Calculated properties

r2SCAN + SOC gives conduction electrons in CsCl-type ScIr (remark: The undoped crystal's own electrons and holes change the coefficient by 10 μV/K or more up to 10²¹ per cm³ at 300 K, up to 10²¹ at 600 K and up to 10²¹ at 900 K, and the second set's often at heavier doping and lower temperature too. Those values, of which some even have their sign reversed, hang on the overlap, and on giving electrons and holes the same relaxation time. HSE06 gives these bands no gap) a S (900 K, doping 1e+18 cm⁻³) of -13 μV/K, a S (900 K, doping 1e+19 cm⁻³) of -13 μV/K, a S (900 K, doping 1e+20 cm⁻³) of -17 μV/K and a S (900 K, doping 1e+21 cm⁻³) of -54 μV/K.

r2SCAN + SOC gives positive charge carriers (holes) in As2 Cu1 Y1 Zn1 (P3m1) (remark: The undoped crystal's own electrons and holes change the coefficient by 10 μV/K or more up to 10¹⁸ per cm³ at 300 K, up to 10¹⁹ at 600 K and up to 10²⁰ at 900 K, and the second set's often at heavier doping and lower temperature too. Those values hang on the gap, and on giving electrons and holes the same relaxation time. r2SCAN usually makes a gap too narrow. HSE06 gives these bands a gap of 0.37 eV) a S (900 K, doping 1e+18 cm⁻³) of 9 μV/K, a S (900 K, doping 1e+19 cm⁻³) of 43 μV/K and a S (900 K, doping 1e+20 cm⁻³) of 158 μV/K.

HSE06 + SOC predicts that holes in K2La2Ti3O10 (I4/mmm) has a S (900 K, doping 1e+18 cm⁻³) of 835 μV/K, a S (900 K, doping 1e+19 cm⁻³) of 637 μV/K, a S (900 K, doping 1e+20 cm⁻³) of 439 μV/K and a S (900 K, doping 1e+21 cm⁻³) of 240 μV/K.

r2SCAN + SOC predicts that holes in Ba2MgBiSb (Cmc21) (remark: The undoped crystal's own electrons and holes change the coefficient by 10 μV/K or more up to 10¹⁸ per cm³ at 900 K, and the second set's often at heavier doping and lower temperature too. Those values hang on the gap, and on giving electrons and holes the same relaxation time. r2SCAN usually makes a gap too narrow. HSE06 gives these bands a gap of 0.82 eV) has a S (900 K, doping 1e+18 cm⁻³) of 247 μV/K, a S (900 K, doping 1e+19 cm⁻³) of 396 μV/K, a S (900 K, doping 1e+20 cm⁻³) of 217 μV/K and a S (900 K, doping 1e+21 cm⁻³) of 70 μV/K.

HSE06 + SOC gives holes in Ba4PtO6 (R-3c) a S (900 K, doping 1e+18 cm⁻³) of 750 μV/K, a S (900 K, doping 1e+19 cm⁻³) of 552 μV/K, a S (900 K, doping 1e+20 cm⁻³) of 355 μV/K and a S (900 K, doping 1e+21 cm⁻³) of 168 μV/K.

HSE06 + SOC predicts that holes in β-SnF2 (P212121) has a S (900 K, doping 1e+18 cm⁻³) of 676 μV/K, a S (900 K, doping 1e+19 cm⁻³) of 478 μV/K, a S (900 K, doping 1e+20 cm⁻³) of 284 μV/K and a S (900 K, doping 1e+21 cm⁻³) of 115 μV/K.

r2SCAN + SOC gives positive charge carriers (holes) in pyrite-type PtBi2 (remark: The undoped crystal's own electrons and holes change the coefficient by 10 μV/K or more up to 10²¹ per cm³ at 300 K, up to 10²¹ at 600 K and up to 10²¹ at 900 K, and the second set's often at heavier doping and lower temperature too. Those values hang on the overlap, and on giving electrons and holes the same relaxation time. HSE06 gives these bands no gap) a S (900 K, doping 1e+18 cm⁻³) of 3 μV/K, a S (900 K, doping 1e+19 cm⁻³) of 3 μV/K, a S (900 K, doping 1e+20 cm⁻³) of 6 μV/K and a S (900 K, doping 1e+21 cm⁻³) of 23 μV/K.

HSE06 + SOC predicts that electrons in BaZrN2 (P4/nmm) has a S (900 K, doping 1e+18 cm⁻³) of -555 μV/K, a S (900 K, doping 1e+19 cm⁻³) of -357 μV/K and a S (900 K, doping 1e+20 cm⁻³) of -162 μV/K.

HSE06 + SOC gives conduction electrons in Ba1 Ca4 Se5 (C2/m) a S (900 K, doping 1e+18 cm⁻³) of -632 μV/K, a S (900 K, doping 1e+19 cm⁻³) of -434 μV/K, a S (900 K, doping 1e+20 cm⁻³) of -242 μV/K and a S (900 K, doping 1e+21 cm⁻³) of -77 μV/K.

r2SCAN + SOC predicts that conduction electrons in Ag1 Ba1 La1 Se1 Te2 (Cmcm) has a S (900 K, doping 1e+18 cm⁻³) of -581 μV/K, a S (900 K, doping 1e+19 cm⁻³) of -386 μV/K, a S (900 K, doping 1e+20 cm⁻³) of -198 μV/K and a S (900 K, doping 1e+21 cm⁻³) of -63 μV/K.

HSE06 + SOC gives conduction electrons in Cd2 Mg1 Se4 Zn1 (I-4) a S (900 K, doping 1e+18 cm⁻³) of -398 μV/K, a S (900 K, doping 1e+19 cm⁻³) of -209 μV/K and a S (900 K, doping 1e+20 cm⁻³) of -72 μV/K.

r2SCAN + SOC predicts that electrons in Ca4Bi2Te (I-42d) (remark: The undoped crystal's own electrons and holes change the coefficient by 10 μV/K or more up to 10¹⁹ per cm³ at 900 K, and the second set's often at heavier doping and lower temperature too. Those values hang on the gap, and on giving electrons and holes the same relaxation time. r2SCAN usually makes a gap too narrow. HSE06 gives these bands a gap of 1.19 eV) has a S (900 K, doping 1e+18 cm⁻³) of -156 μV/K, a S (900 K, doping 1e+19 cm⁻³) of -599 μV/K, a S (900 K, doping 1e+20 cm⁻³) of -415 μV/K and a S (900 K, doping 1e+21 cm⁻³) of -219 μV/K.

HSE06 + SOC gives conduction electrons in O4 Sn3 (P42/mbc) a S (900 K, doping 1e+18 cm⁻³) of -525 μV/K, a S (900 K, doping 1e+19 cm⁻³) of -331 μV/K, a S (900 K, doping 1e+20 cm⁻³) of -175 μV/K and a S (900 K, doping 1e+21 cm⁻³) of -94 μV/K.

r2SCAN + SOC gives conduction electrons in C1 Pr1 Rh3 (Pm-3m) (remark: The undoped crystal's own electrons and holes change the coefficient by 10 μV/K or more up to 10²¹ per cm³ at 300 K, up to 10²¹ at 600 K and up to 10²¹ at 900 K, and the second set's often at heavier doping and lower temperature too. Those values hang on the overlap, and on giving electrons and holes the same relaxation time. r2SCAN can close a real gap. In the DFT code and without spin-orbit coupling, HSE06 gives these bands no gap) a S (900 K, doping 1e+18 cm⁻³) of -13 μV/K, a S (900 K, doping 1e+19 cm⁻³) of -13 μV/K, a S (900 K, doping 1e+20 cm⁻³) of -14 μV/K and a S (900 K, doping 1e+21 cm⁻³) of -19 μV/K.

HSE06 + SOC gives conduction electrons in Be1 O4 Y2 (Pnma) a S (900 K, doping 1e+18 cm⁻³) of -556 μV/K, a S (900 K, doping 1e+19 cm⁻³) of -359 μV/K and a S (900 K, doping 1e+20 cm⁻³) of -174 μV/K.

HSE06 + SOC predicts that holes in antifluorite Rb2Te (Fm-3m) (remark: The holes are so heavy that they may hop rather than move in bands, which the calculation assumes) has a S (900 K, doping 1e+18 cm⁻³) of 808 μV/K, a S (900 K, doping 1e+19 cm⁻³) of 609 μV/K, a S (900 K, doping 1e+20 cm⁻³) of 411 μV/K and a S (900 K, doping 1e+21 cm⁻³) of 210 μV/K.